Task: estimate the optB88-vdW result for 2H-SiC (initial structure: wurtzite) (remark: doubtful: it includes the strain energy of another functional's geometry).
Answer: energy relative to the R3m structure 4.92 meV/atom